ordered W0.5Mo0.5S0.5Te1.5 [P3m1], selenium dopant on a tellurium site (Se_Te) (site 1 of 3), 1 out of 12 by PBE (remark: doubtful: it includes the strain energy of another functional's geometry) -> energy of substitution -0.75 eV
(11-20)-oriented Sr2F3Cl surface [R3m], t_film = 8.3 Å by PBE -> surface energy σ 0.42 J/m²
(11-20)-oriented ordered Cd0.5Zn0.5S0.5Se0.5 surface [R3m], t_film = 6.0 Å by PBE+D3(BJ) -> ionization energy 5.77 eV
LiOsO3 [R-3c], (11-20) surface, 5.1 Å film by r2SCAN -> WF 5.10 eV
BaPbSSe [R3m], (11-20) surface, 6.8 Å film by PBE -> surface energy σ 0.52 J/m²
Pd3P, slab model of the (010) surface, roughly 7 Å in thickness, outermost Pd sites occupied by Au by PBE -> WF 4.97 eV
Ru2CoNiAl4 [R-3m], Mo substituting for Ru, 1 in 8 by PBE -> density of states N(E) averaged over approximately EF ± 0.4 eV 0.380 states/eV per atom
Bi2Te3 [R-3m], 2D sheet, 1L by PBE+D3 -> ionization energy 5.31 eV; vs expt.: Bi2Te3 (R-3m): ionisation energy = 5.3 eV (photoemission threshold)